Calculated properties

HfZrO4 in P21, Ba on Hf's site, an ordered alloy
functional: DFT (r2SCAN)
remark: this charge state isn't settled
nearest-neighbor Ba-O distance (charge state +4): 2.45 Å
Ba displacement from the ideal lattice site, charge state +4: 0.60 Å
nearest-neighbor Ba-O distance (charge state +1): 2.44 Å
Ba displacement from the ideal lattice site, charge state +1: 0.43 Å
nearest-neighbor Ba-O distance (charge state 0): 2.45 Å
Ba displacement from the ideal lattice site, charge state 0: 0.46 Å